Simulation summary

Crystal  Space group  System  Method  Remark  Enthalpy of formation [eV per atom]  lab value
rock-salt ZrN  Fm-3m  -  SevenNet-l3i5 (machine-learned potential)  -  -1.7  formation enthalpy -87 kcal/mol (298 K)
tantalum oxide (Ta2O5)  #139  -  DFT-PBEsol  doubtful: it includes the strain energy of another functional's geometry  -2.7  Ta2O5 (phase not stated): formation enthalpy -2050 kJ/mol (298 K)
Fe-Co-Pt compound Fe8Co7Pt  #123  -  DFT-PBE  -  -0.1  -
titanium tantalum niobium carbide (TiTaNbC3)  #164  P-3m1 order with 0% unlike pairs  DFT-PBE  -  -0.7  -
W-Ru compound WRu  #74  -  MACE-MPA-0 (machine-learned potential)  -  0.1  -
lanthanum lutetium fluoride (LaLuF6)  #10  -  DFT-PBEsol  -  -4.0  -
Co-Pt-Ni compound Co2PtNi  #65  -  PET-OMat-S (machine-learned potential)  -  0.0  -
ilmenite-type ZnSiO3  R-3  -  DFT-PBEsol  -  -2.2  ZnSiO3 (phase not stated): formation enthalpy -1262 kJ/mol, or -2.616 eV/atom
9R-BaGeO3  R-3m  -  DFT (LDA)  doubtful: it includes the strain energy of another functional's geometry  -2.6  -
Ni9Pt2Pd  P4/mmm  -  MACE-MPA-0 (machine-learned potential)  -  0.0  -
rock-salt VO  Fm-3m  -  DFT-PBEsol  not the ground state; doubtful  -1.6  formation enthalpy -431 kJ/mol (298 K)
barium bismuth tantalum oxide (Ba2BiTaO6)  #38  -  DFT (LDA)  doubtful: it includes the strain energy of another functional's geometry  -2.7  -
Th2InH4  I4/mcm  -  DFT (r2SCAN)  -  -0.6  -
InGaSeTe  #132  -  DFT (LDA)  doubtful: it includes the strain energy of another functional's geometry  -0.3  -
Nb-Mo-Co compound Nb3Mo3Co7  #160  -  DFT (LDA)  -  -0.2  -
BaPO2I  #63  -  r2SCAN+D3(BJ)  -  -2.1  -
GaAl4P4As  #160  -  DFT-PBEsol  -  -0.5  -
cesium antimonide (CsSb)  #194  -  DFT (LDA)  -  0.6  -
Mo2S2SeTe  #156  -  DFT (r2SCAN)  doubtful: it includes the strain energy of another functional's geometry  -0.7  -
CdZnSeTe  #119  -  DFT-PBE  -  -0.5  -
strontium tin nitride (SrSnN2)  #129  -  optB88-vdW  -  -0.4  -
Cd-Pb compound Cd7Pb  #123  -  PET-OMat-S (machine-learned potential)  -  0.0  -
mercury indium gallium telluride (HgInGaTe4)  #40  -  optB88-vdW  -  -0.3  -
Rh3Pb2Se2  R-3m  -  DFT-PBE  doubtful: it includes the strain energy of another functional's geometry  -0.2  -